Calculated properties

We ran RPBE on a (100) slab of B19 Mg0.5Cd0.5 (remark: relaxed again to a volume 8% larger than its try's) and found that its Ead of Cl using RPBE is -1.36 eV.